Simulation summary

## the aqueous oxidation of the Si-Si bond of SiH-Si under the dimer of a nine-atom cage cut from Si(100) and capped with H (a cluster model of silicon) by HO2⁻, 3 further explicit waters, etchant at 1 mol/L, multistep oxidation
PBE0-D3(BJ)/SMD//B3LYP-D4 results
remark: this method missed its lab check; the vibrations don't confirm a saddle
relative Gibbs energy of TS1 (Si-O formation, 25 °C, separated reactants taken as zero): 32.9 kJ mol⁻¹

## Ru(dmbd)(CO)3 adsorbed on Al-terminated RuAl(100) precovered with 4.3 C2H5 per nm², 1.61 nm² cell, dmbd: 2,3-dimethylbutadiene
RPBE//rev-vdW-DF2 results
remark: the same calculation in rev-vdW-DF2 missed its lab check on clean surfaces; it binds differently on the clean surface
ΔΔE_ads vs. clean surface (positive = weaker binding): 0.15 eV

## a-In–Ga–Zn–O with cation ratio In:Ga:Zn = 1:1:2, O atom (bonded to 1 In, 1 Ga and 2 Zn at 1.81 to 2.16 Å), pristine, quenched model 3
r2SCAN with semicore states results
remark: such values missed their lab check; a learned potential made the glass
oxygen-17 quadrupolar coupling C_Q: -1.65 MHz

## gaseous InBr2I, name: dibromoiodoindium
ωB97X-D3(BJ) results
Hirshfeld charge of the indium atom: 0.51 e
Hirshfeld partial charge on each bromine atom: -0.20 e
Hirshfeld charge of the iodine atom: -0.12 e

## Mo(CO)2 adsorbed on the Si-terminated Mo3Si(110) surface
rev-vdW-DF2 results
remark: this method missed its lab check
formation energy taking Mo(s), CH4(g), H2O(g) and H2(g) as the reference states: 3.11 eV

## pseudomorphic Nb on single-layer WS2
rev-vdW-DF2 results
remark: the same calculation in r2SCAN+rVV10 missed its lab check on wetting
layer 1 addition energy per atom, relative to the equilibrium bulk metal (negative: wets): 1.90 eV
energy per atom to add ML 2, referenced to strain-free bulk metal: -0.09 eV
energy per atom to add ML 3, referenced to strain-free bulk metal: 0.03 eV
change in surface energy on adding the first monolayer, relative to the bulk metal: 3.50 J/m^2

## amorphous InGaZnO4 of low density (5.24 g/cm³), In atom (bonded to 5 O; to 6 O without the defect; 3.52 Å from the defect) at an O vacancy (charge 0; the missing O was bonded to 1 Ga and 2 Zn; nearest metals Ga at 1.4 Å, Zn at 1.6 Å, Zn at 2.4 Å, Zn at 3.2 Å and In at 3.5 Å)
LAK on r2SCAN geometries results
remark: such values missed their lab check, which had only other elements; a learned potential made the glass
¹¹⁵In quadrupolar coupling constant C_Q: -205 MHz

## NbAs (I4_1md)
RPBE on rescaled r2SCAN geometries results
remark: not checked against measurements
area-normalised bulk conductance in the ballistic limit ([11-1] direction, 300 K): 0.0319 ×10¹⁵ S/m²

## the aqueous oxidation of the Ge-H bond of GeH(SiH3)(OH)-H (a cluster model of SiGe) by H2O2, 3 further explicit waters, etchant at 1 mol/L, one-step oxidation
ωB97M-V/SMD//B3LYP-D4 results
remark: this method missed its lab check; probably too high, as this functional overestimates saddles with a long O-O bond
Gibbs free energy of activation relative to the separated reactants at 25 °C (Ge–O and H–O forming, Ge–H and O–O breaking, 4 H transferred): 162.2 kJ mol⁻¹

## B4C (Cm), Ge-on-C substitution (GeC), at the 2a Wyckoff position, CN = 6 (B), d_avg = 1.74 Å, Δμi = 0 for all exchanged species, referenced to the pure elements
HSE results
remark: not checked against measurements
energy of defect formation with the Fermi level at the gap centre: 2.48 eV
preferred defect charge q with the electron chemical potential at mid-gap: 0.00 e
E_f(q = 0, EF = E_VBM): 2.48 eV

## hydroxylated m-ZrO2(-111) with 4.5 bridging OH/nm², reaction MoCl5 → MoCl4* + Cl* at a full inhibitor layer of bis(dimethylamino)dimethylsilane (bound by SiMe2(NMe2)2 + H* → SiC4H12N* + C2H7N; 2.3 per nm²), less one molecule per cell,, 10 Pa gas pressure, 1.33 nm² cell
transition-state theory on ωB97M-V//r2SCAN+rVV10 results
remark: not checked against measurements; from a constrained structure, not a true saddle; with estimated vibrations
Arrhenius Ea of the reaction from the adsorbed state at 400 °C: 1.08 eV
decadic logarithm of the rate coefficient in s⁻¹ for reaction out of the adsorbed state at 400 °C: 5.5
log10 of the forward rate per site in s⁻¹ at 400 °C, ignoring the reverse reaction: 4.1

## m-ZrO2(010) with TiN(001) top and bottom electrodes and 5.5 additional O atoms per nm², Zr atom (bonded to 8 O at 2.08 to 2.51 Å; 2.1 Å from the defect's centre; 3.1 Å into the monoclinic ZrO2(010) from the electrode's outer plane) at an O vacancy (2.0 Å into the monoclinic ZrO2(010) from the electrode's outer plane) in a stack
PBEsol ΔSCF on r2SCAN geometries results
remark: atoms' shifts narrowly missed their lab check; one small model of the interface; includes a wider rearrangement of the stack; atoms move off their sites; the defect has rebonded away from its first site; a final state screened by an electron from the metal, up to 1 eV under the poorly screened one; the oxide's binding energies are probably too high
Zr 3d BE shift vs. ZrF4(g) (solid from EF, gas from E_vac): -8.85 eV

## gaseous ZrOBr2⁻, doublet, anion of: dibromooxozirconium
ωB97X-D3(BJ) results
vibrational zero-point energy: 0.104 eV

## bare Ru(0001), reaction Ru(dmbd)(CO)3 → C9H9O3Ru* + H* (by C-H scission; Ru(dmbd)(CO)3 = tricarbonyl(2,3-dimethylbutadiene)ruthenium) at a full inhibitor layer of butylphosphonic acid (bound by BuPO3H2 → PC4H10O3* + ½ H2; 5.7 per nm²), less one molecule per cell,, 1.57 nm² cell, gas at 10 Pa
transition-state theory on rev-vdW-DF2//r2SCAN+rVV10 results
remark: not checked against measurements; from a constrained structure, not a true saddle; the reference layer relaxed to a lower form; with estimated vibrations
decadic logarithm of the rate coefficient in s⁻¹ for reaction out of the adsorbed state at 250 °C: -26.3

## Si* on Rh(111) with 10.2 pre-adsorbed Si* per nm², slab area 1.57 × 10⁻¹⁴ cm² per cell
rev-vdW-DF2 results
remark: this method missed its lab check on clean surfaces; the surface itself rearranges; an adsorbed state may be short-lived; the clean surface's cell may differ in width
ΔΔE_ads vs. clean surface (positive = weaker binding): 0.78 eV

## monoclinic P21/c ZrO2 with 6.25% cation-site La doping and 1.56% of O sites vacant for charge compensation, in-plane lattice fixed to the polar phase's (111) plane at +2% biaxial strain, most stable orientation of this phase, one Zr30La2O63 special quasirandom structure
HSE06 on r2SCAN+rVV10 geometries results
remark: not checked against measurements
theoretical band gap (counting any defect levels): 5.0 eV

## the reaction Mo((CH3)3CN)2(N(CH3)2)2* → Mo((CH3)3CN)(N(CH3)2)2* + (CH3)3CN* on Mo(110) precovered with 9.1 NH per nm², 1.75 nm² cell
optB88-vdW//rev-vdW-DF2 results
remark: the same calculation in rev-vdW-DF2 missed its lab check on clean surfaces' barriers; the layer rearranges into a higher form than its reference, and a lower one may exist
saddle-point energy with respect to the gaseous reactant: 0.24 eV

## free pair of neutral phosphorus and sulfur atoms, lowest unrestricted SCF solution located
scalar-relativistic Hartree-Fock results
remark: unlike r2SCAN's
net unpaired electron count at an internuclear distance of 0.5 Å: 1

## 3C-SiC:As (F-43m, [As] = 3.0×10²¹ cm⁻³, 6.25% of Si sites), non-SOC calculation, ordered array of neutral impurities, host at its undoped r2SCAN lattice constants
HSE06 on r2SCAN geometries results
remark: not checked against measurements
doped-to-undoped band velocity ratio at the Fermi surface, corrected for supercell band folding: 0.99
spectral weight of the band crossing EF after unfolding: 99 %
As-projected weight of the band at EF: 7.8 %
Fermi-surface band character from the original atom on the dopant site, before substitution: 4.7 %

## amorphous HfO2 with 6.7 OH per nm², O atom (bonded to C, and to Hf of the surface) of intact adsorbed tBuCOOH, coverage 0.84 per nm²
r2SCAN ΔSCF on r2SCAN+rVV10 geometries results
remark: its lab check passed, but had no case like this; one small patch, and a learned potential made the glass; at best metastable, as a reacted form is lower
O 1s XPS binding energy referred to the vacuum level of the surface before adsorption and calibrated to a single measured peak: 537.09 eV
O 1s binding energy shift relative to the substrate peak: 2.74 eV
O 1s BE shift from the substrate line (initial-state part only): 1.59 eV
final-state contribution to the O 1s core-level shift relative to the substrate peak: 1.15 eV

## PFBr⁻ + Br dissociation channel of isolated PFBr2⁻
ωB97M-V//ωB97X-D3(BJ) results
remark: not checked against measurements
dissociation energy at 0 K: 2.81 eV

## initially bare rutile TiO2(110), after adsorbing 1.7 HF per nm², 1.15 nm² cell
r2SCAN+rVV10 results
remark: a rebuilt layer, which a real surface needn't reach; sensitive to the slab's thickness
N_broken (back bonds, per cell): 2

## alpha-Al2O3, In-on-Al substitution (InAl), charge state -2, In relaxed off-center
r²SCAN results
interatomic distance from In to each of its 3 nearest O among the neighbours of In and of its original site: 2.19 Å
In–O stretching force constant for the 3 nearest O atoms among the neighbors of In and of its initial site: 7.2 eV/Å²
d(In–O) for the 4th–6th nearest O atoms among those neighbouring In or its original site: 2.52 Å
stretching constant k(In–O) for the 4th–6th nearest O among atoms neighboring In or its starting site: 0.9 eV/Å²

## 6-cation-layer free-standing (10-10) slab of hexagonal wurtzite AlN (P63mc), 2×1 slab model with a 31 Å² cross section, 3 HF added to each of its two faces
r2SCAN+rVV10 results
remark: not checked against measurements; some molecules are loosely bound and turn easily; sensitive to the arrangement of H; the k-mesh can miss a band edge
ionization energy averaged over both surfaces: 8.54 eV
electron affinity averaged over both surfaces: 3.39 eV
theoretical band gap (counting any surface states): 5.2 eV

## gas-phase reaction Ni(tfac)2 → Ni(tfac) + tfac, tfac: trifluoroacetylacetonato
a collision-limit estimate on ωB97M(2)//PBE0-D3(BJ) results
remark: not checked against measurements; a ground state's spin is unsure
log₁₀ of the upper-bound high-pressure-limit rate coefficient in s⁻¹ at 200 °C: -19.3
log₁₀ of the upper-bound high-pressure-limit rate coefficient in s⁻¹ at 300 °C: -12.1
log₁₀ of the upper-bound high-pressure-limit rate coefficient in s⁻¹ at 400 °C: -7.0

## single Ag adatom on Si(100)-(2×1):Cl (1 Cl per Si dimer atom)
transition-state theory on r2SCAN+rVV10 results
remark: this method missed its lab check on barriers; may depend on the cell and k-mesh
hopping rate per path in the second easiest direction at 25 °C: 4.5 s⁻¹
hopping rate per path in the second easiest direction at 100 °C: 820 s⁻¹
hopping rate per path in the second easiest direction at 250 °C: 310000 s⁻¹
hopping rate per path in the second easiest direction at 400 °C: 8.4e+06 s⁻¹

## bare Cu(111), ordered monolayer of the carboxylic acid C5H10O2 (R-COOH → RCOO* + ½ H2, R = butyl), 4.55 molecules per nm², 1 per cell
rev-vdW-DF2 results
remark: this kind of calculation missed its lab check; such tilts were far too large
tilt angle of the tails relative to the surface normal: 41 degrees

## hydroxylated α-cristobalite SiO2(101) with 4.9 single silanols per nm², reaction O-Mo(NtBu)2(NMe2)* + NH3 → O-Mo(NtBu)2(NH2)* + HNMe2 (co-reactant's ligand exchange; following O-H* + Mo(NtBu)2(NMe2)2 → O-Mo(NtBu)2(NMe2)* + HNMe2; the grafted Mo is bonded to one O of the surface), slab model with a 1.63 nm² lateral cell
HSE06-D3(BJ)//r2SCAN+rVV10 results
remark: not checked against measurements
binding energy before reaction (negative if bound): -0.67 eV
reaction energy from separated reactants to separated products: 0.36 eV
E_rxn at the most stable site found (separated products vs. separated reactants): 0.27 eV
product-complex energy relative to the separated reactants (products adsorbed, not yet desorbed): -0.20 eV
desorption energy of the volatile product: 0.56 eV

## cleavage of the Si–N bond of the silicon nitride cluster model Si(OH)2F-NHSiH3 by H3PO4 in aqueous solution, associative pathway, 3 additional explicit waters, etchant concentration 1 mol/L
ωB97M-V/SMD//B3LYP-D4 results
remark: this method missed its lab check
electronic energy of the pre-reaction complex with respect to the separated reactants: -51.4 kJ mol⁻¹
electronic energy of the first transition state (Si-O bond formation) relative to the separated reactants: -41.0 kJ mol⁻¹
Eel(INT1, adduct) − Eel(separated reactants): -50.1 kJ mol⁻¹
ΔE_elec of the H-transfer transition state TS2 vs. separated reactants: -36.3 kJ mol⁻¹
electronic energy of the second intermediate (adduct) relative to the isolated reactants: -82.8 kJ mol⁻¹
ΔE(TS3, Si–N cleavage) relative to isolated reactants: -54.3 kJ mol⁻¹

## a-In–Ga–Zn–O with cation ratio In:Ga:Zn = 1:1:4, O atom (neighbours Ga at 1.83 Å (which has 4 O), Ga at 1.85 Å (4 O), In at 2.23 Å (6 O); 2.88 Å from the defect) at an O vacancy holding one H (charge +1; as H on metal; the missing O was bonded to 1 In, 1 Ga and 1 Zn; nearest metals In at 1.8 Å, Zn at 2.5 Å, Ga at 2.6 Å, In at 3.2 Å and Zn at 3.4 Å)
r2SCAN ΔSCF results
remark: not checked against measurements; a learned potential made the glass; without the cell's charged background, about 0.2 eV higher per unit of positive charge
O 1s chemical shift in binding energy, referenced to the average of all O sites in the defect-free film: 0.76 eV

## a-Si3N4 with 4.3 NH2 sites and 4.3 NH sites per nm² of surface, Ru atom (in C9H10O2Ru; bonded to 8 C) of reacted RuCpEt(CO)2 (inserted into a surface Si-N bond), adsorbed at an areal density of 0.86/nm²
r2SCAN on r2SCAN+rVV10 geometries results
remark: one small patch, and a learned potential made the glass; the surface is metastable, as it has a lower form; other products may be lower
Bader atomic charge q(Ru) in the electronic ground state: 0.72 e
net Bader charge of the core-ionized ruthenium atom, core-hole charge included: 0.39 e
adsorbate Bader electron gain in the core-hole state (overstates charge transfer): 0.20

## Ni vacancy at the Si-terminated NiSi(011) surface (MnP structure), bulk-terminated, minimum-surface-energy termination
PBEsol + transition-state theory with r2SCAN vibrations results
remark: the same calculation in r2SCAN missed its lab check on pure metals' adatoms; a lower path may exist
log₁₀(D∥ / cm² s⁻¹) of the defect at 300 °C, parallel to [100]: -10.7
log10 [δ_sD_s (cm³/s)] along [100], 100 °C, stoichiometric compound: -33.1
log10 [δ_sD_s (cm³/s)] along [100], 300 °C, stoichiometric compound: -24.2
log10 [δ_sD_s (cm³/s)] along [100], 400 °C, stoichiometric compound: -21.7